DFT results

Formula; Symmetry; Case; Method; Remark; Fermi level above the bulk VBM at which the defect at the core changes between charge states +1 and -1 [eV]
cubic gallium monoarsenide; F4̄3m, no. 216; cadmium on the gallium sublattice at the Ga-core 90° Shockley partial dislocation, Burgers vector 1/6⟨112⟩, line along ⟨110⟩, glide plane (111), core structure: glide set, with the double-period reconstruction, one defect per 16.0 Å of line; DFT-r2SCAN; "not checked against measurements; includes the potential of a charged line, which depends on the cell"; 0.53